compound & symmetry & functional & result \\
\hline
Ge6O & P-31c & DFT (PBE) & average DOS within approximately ±0.4 eV of the Fermi level 0.416 states/eV per atom \\
Mg2SiO4 (magnesium orthosilicate) & Fd-3m & DFT (PBEsol) & effective mass of electrons 0.38 m_e \\